DFT results

| compound | symmetry | method | result |
|---|---|---|---|
| SrMg$_2$Zn$_2$Ge$_2$ | R$\bar{3}$m | DFT-r2SCAN | ⟨q$_{Bader}$⟩(Sr) 1.38 e; ⟨q$_{Bader}$⟩(Mg) 1.55 e; ⟨q$_{Bader}$⟩(Zn) -0.59 e; ⟨q$_{Bader}$⟩(Ge) -1.64 e |
| Y6Ge2SbTe3 | C2/m | r2SCAN+rVV10 | ⟨q$_{Bader}$⟩(Y) 1.73 e; ⟨q$_{Bader}$⟩(Ge) -2.15 e; ⟨q$_{Bader}$⟩(Sb) -1.80 e; ⟨q$_{Bader}$⟩(Te) -1.43 e |
| SrBiCuOSe$_2$ | P2$_1$/m | DFT-r2SCAN | ⟨q$_{Bader}$⟩(Sr) 1.59 e; ⟨q$_{Bader}$⟩(Bi) 1.33 e; ⟨q$_{Bader}$⟩(Cu) 0.37 e; ⟨q$_{Bader}$⟩(O) -1.33 e; ⟨q$_{Bader}$⟩(Se) -0.98 e |
| K$_6$HgF$_8$ | R$\bar{3}$ | DFT-r2SCAN | ⟨q$_{Bader}$⟩(K) 0.88 e; ⟨q$_{Bader}$⟩(Hg) 1.25 e; ⟨q$_{Bader}$⟩(F) -0.82 e |
| Ba2MgGa4Al3 | P-4m2 | DFT-r2SCAN | ⟨q$_{Bader}$⟩(Ba) 1.17 e; ⟨q$_{Bader}$⟩(Mg) 1.44 e; ⟨q$_{Bader}$⟩(Ga) -1.41 e; ⟨q$_{Bader}$⟩(Al) 0.62 e |
| Rh2SbAs | Pmn21 | DFT-r2SCAN | ⟨q$_{Bader}$⟩(Rh) -0.28 e; ⟨q$_{Bader}$⟩(Sb) 0.52 e; ⟨q$_{Bader}$⟩(As) 0.04 e |
| Ca3Fe2Ge3O12 | Ia-3d | r2SCAN+U | ⟨q$_{Bader}$⟩(Ca) 1.62 e; ⟨q$_{Bader}$⟩(Fe) 1.99 e; ⟨q$_{Bader}$⟩(Ge) 2.43 e; ⟨q$_{Bader}$⟩(O) -1.34 e |
| SrMgCu$_2$Zn | Imm2 | DFT-r2SCAN | ⟨q$_{Bader}$⟩(Sr) 1.33 e; ⟨q$_{Bader}$⟩(Mg) 1.40 e; ⟨q$_{Bader}$⟩(Cu) -0.91 e; ⟨q$_{Bader}$⟩(Zn) -0.91 e |